Relaxed structures from a DFT study of the gas-phase protolysis Ta(CH3)3Cl2 + CH3SH → Ta(CH3S)(CH3)2Cl2 + CH4

They can include metastable forms and fragments. Learned potentials proposed many of the starting structures.

A free molecule (3 C, 2 Cl, 9 H, 1 S and 1 Ta atoms, singlet), relaxed in ωB97X-D3(BJ):
16
pbc="F F F"
Ta -0.013 -0.513 0.176
C 0.499 -1.771 -1.483
H -0.299 -2.488 -1.725
H 0.773 -1.202 -2.383
H 1.388 -2.346 -1.156
C 1.285 -0.548 1.882
H 1.612 0.464 2.166
H 0.838 -1.049 2.752
H 2.183 -1.116 1.572
C -1.621 2.455 -0.483
H -0.884 2.967 0.148
H -1.252 2.403 -1.513
H -2.569 3.01 -0.461
S -1.979 0.796 0.159
Cl 1.317 1.165 -0.72
Cl -1.279 -2.229 1.069

The reactants' complex (4 C, 2 Cl, 13 H, 1 S and 1 Ta atoms, singlet), relaxed in ωB97X-D3(BJ):
21
pbc="F F F"
Ta -0.503 0.606 0.241
C 1.088 1.349 1.526
H 0.63 2.288 1.896
H 1.994 1.622 0.963
H 1.364 0.752 2.407
C -1.848 2.242 -0.163
H -1.556 2.872 -1.015
H -2.855 1.831 -0.361
H -1.933 2.873 0.738
C -1.357 -1.22 -0.58
H -2.407 -0.896 -0.724
H -0.956 -1.486 -1.568
H -1.378 -2.109 0.067
Cl 0.657 1.09 -1.743
Cl -1.676 0.104 2.187
C 1.663 -2.314 -0.998
H 0.844 -3.039 -1.068
H 1.632 -1.636 -1.862
H 2.616 -2.856 -0.96
S 1.423 -1.392 0.529
H 2.558 -0.68 0.487
